Simulation summary

formula	symmetry	system	theory	remark	result
Mg3CdO4	Pm-3m, #221	(001) in-plane biaxial strain of +2%	GLLB-SC	-	hole eff. mass (directional harmonic avg.) 0.666 m0
BaCaHf2O6	P4/mmm	-	PBEsol	-	computed E_gap 3.64 eV
A15 Cr3Ge	-	-	WC	-	density of electronic states g(E) within roughly 0.2 eV on either side of the Fermi level 0.746 states/eV per atom
SrAgSeH	P4/nmm, #129	-	PET-MAD-S 1.6 (machine-learned potential)	-	min. optical phonon freq. at Γ (imag. as negative) 34.13 cm^-1
Ti6GaAs	P-6m2, #187	(0001) in-plane biaxial strain of +1%	RPBE	-	computed E_gap 0.00 eV
monoclinic Na2CO3	-	(010) in-plane biaxial strain of -1%	PBE	doubtful	hole eff. mass (directional harmonic avg.) 3.073 m0
NASICON-type RbSn2P3O12	-	uniaxially strained by +1.6% along [0001]	r²SCAN	doubtful	hole eff. mass (directional harmonic avg.) 9.242 m0
WMo3S8	P-6m2, #187	uniaxial ε_[11-20] = +1.5%, ε_⊥ = 0	r²SCAN	doubtful	electron effective mass m* 0.63 m0